| compound | symmetry | functional | remark | result |
|---|---|---|---|---|
| Nb3Sb(PO4)6 | R3, No. 146 | r²SCAN | signs depend on the cell's orientation | frequency-doubling coefficient d22 -4.84 pm/V; frequency-doubling coefficient d33 4.02 pm/V; frequency-doubling coefficient d31 -2.11 pm/V; frequency-doubling coefficient d11 0.76 pm/V |
| LuY7O12 | I2_12_12_1, No. 24 | r²SCAN | signs depend on the cell's orientation | piezoelectric coefficient e14 0.00 C/m2; piezoelectric coefficient e25 0.01 C/m2; piezoelectric coefficient e36 0.02 C/m2 |
| zinc zirconate (ZnZrO3) | R-3c, No. 167 | r²SCAN | - | average electronic dielectric constant 4.57 |
| LaTeF | P63/mmc | r²SCAN | - | average on-site IFC (La) 113 N/m; average on-site IFC (Te) 79 N/m; average on-site IFC (F) 66 N/m |